Simulation summary

Formula & Case & Theory & Remark & Result \\
\hline
surface reaction RuH$_2$(PF$_3$)$_4$(ads) → RuH$_2$(PF$_3$)$_3$(ads) + PF$_3$(ads) on CO-covered Ru(0001) (5.7 CO per nm²) & cell cross-section 1.59 nm^2 & rev-vdW-DF2 & this method missed its lab check on clean surfaces' barriers; it may split as it lands; further bonds break past the saddle & activation energy (E$_a$) relative to the adsorbed reactant state 0.07 eV \\
the reaction Ti(N(CH3)2)(NH)* → Ti(HN(CH3)2)N* on N/Ti-terminated TiN(100) & - & r²SCAN+rVV10//rev-vdW-DF2 & the same calculation in rev-vdW-DF2 missed its lab check & activation energy (E$_a$) relative to the adsorbed reactant state 2.24 eV \\
the reaction Ta(N(CH3)2)3(NH)* → Ta(HN(CH3)2)(N(CH3)2)2N* on N-terminated ε-TaN(10-11) & - & rev-vdW-DF2 & this method missed its lab check & activation energy (E$_a$) relative to the adsorbed reactant state 1.34 eV \\
surface decomposition of CH$_3$CHCH$_3$* to CH$_3$CHCH$_2$* + H* on the Al termination of Al$_3$Ti(110) & - & optB88-vdW//rev-vdW-DF2 & the same calculation in rev-vdW-DF2 missed its lab check & activation energy (E$_a$) relative to the adsorbed reactant state 1.33 eV \\
Mo(NH)F$_2$* decomposition to MoNF$_2$* + H* over Mo/N-terminated β-Mo$_2$N(001) & - & RPBE//rev-vdW-DF2 & the barrier may be too low, as DFT didn't follow the whole path & activation energy (E$_a$) relative to the adsorbed reactant state 1.25 eV \\
decomposition step of surface-bound cyclic C(CH$_3$)CH$_2$CH$_2$CH$_2$CH$_2$CH to cyclic C(CH$_3$)CH$_2$CH$_2$CH$_2$CHCH plus adsorbed H on Mo(110) & - & RPBE//rev-vdW-DF2 & the reactant is unbound in this method, so this means little & activation energy (E$_a$) relative to the adsorbed reactant state 0.21 eV \\
surface reaction CH$_3$C(CH$_3$)NC(ads) → CH$_3$C(CH$_2$)NC(ads) + H(ads) on Ni/Si-terminated NiSi(111) with 13.0 Si adatoms per nm² & cell cross-section 1.16 nm^2 & RPBE//rev-vdW-DF2 & - & activation energy (E$_a$) relative to the adsorbed reactant state 0.92 eV; E$_{TS}$(covered) − E$_{TS}$(clean), both relative to the gas phase -0.03 eV \\
*CH$_3$ → *CH$_2$ + *H on t-WSi$_2$(112) (tetragonal phase, Si-terminated) & - & optB88-vdW//rev-vdW-DF2 & the same calculation in rev-vdW-DF2 missed its lab check; the surface itself rearranges & activation energy (E$_a$) relative to the adsorbed reactant state 1.62 eV \\
surface step Al(Me-amd)(C$_2$H$_5$)* → Al(C$_2$H$_5$)* + Me-amd* on the Al/Rh-terminated RhAl(110) surface & Me-amd: N,N'-dimethylacetamidinate & rev-vdW-DF2 & this method missed its lab check & activation energy (E$_a$) relative to the adsorbed reactant state 0.38 eV \\
surface dissociation step SiH$_2$Cl* + * → SiHCl* + H* on Co/Si-terminated CoSi(100) & - & RPBE//rev-vdW-DF2 & the top lies below the separated reactants or products & activation energy (E$_a$) relative to the adsorbed reactant state 0.16 eV \\
reaction SiHI(a) → SiI(a) + H(a) on IrSi(011), Si termination, b < a < c axis convention & - & rev-vdW-DF2 & this method missed its lab check; the saddle has no imaginary mode on a rigid slab & activation energy (E$_a$) relative to the adsorbed reactant state 0.44 eV \\
reaction Al(C2H5)2(Cp)* → Al(C2H5)2* + (Cp)* on Al-terminated Al3Ta(110) & - & RPBE//rev-vdW-DF2 & the reactant is unbound in this method, so this means little & activation energy (E$_a$) relative to the adsorbed reactant state 0.08 eV \\
Ir(CH$_2$CHCH$_2$)$_2$* → Ir(CH$_2$CHCH$_2$)* + CH$_2$CHCH$_2$* on Ir(111) & - & r²SCAN+rVV10//rev-vdW-DF2 & the same calculation in rev-vdW-DF2 missed its lab check; the saddle is mainly another motion than the bond's breaking & activation energy (E$_a$) relative to the adsorbed reactant state 0.66 eV \\
reaction Al(acac)(CH3)2* → Al(CH3)2* + acac* on Al-terminated θ-CuAl2(001) & acac: acetylacetonate & RPBE//rev-vdW-DF2 & - & activation energy (E$_a$) relative to the adsorbed reactant state 0.96 eV; E$_{TS}$ relative to the gas-phase reactant 0.72 eV \\
Al(Me-amd)(C$_2$H$_5$)$_2$* → Al(Me-amd)(C$_2$H$_5$)* + C$_2$H$_5$* on the Al/Ni-terminated NiAl(110) surface & Me-amd: N,N'-dimethylacetamidinate & RPBE//rev-vdW-DF2 & the reactant is unbound in this method, so this means little & activation energy (E$_a$) relative to the adsorbed reactant state 0.29 eV \\
surface decomposition of SiH$_4$* to SiH$_3$* + H* on the Si termination of Mo$_5$Si$_3$(110) & - & optB88-vdW//rev-vdW-DF2 & the same calculation in rev-vdW-DF2 missed its lab check; it probably has a faster way to split; only an estimate, as no saddle converged & activation energy (E$_a$) relative to the adsorbed reactant state 0.16 eV; E$_{TS}$ relative to the gas-phase reactant -0.84 eV \\